Computed values

Compound  Symmetry  Method  Volume per atom [A^3/atom]
rubidium scandium telluride (RbScTe<sub>2</sub>)  P6<sub>3</sub>/mmc  hybrid DFT (HSE06)  34.2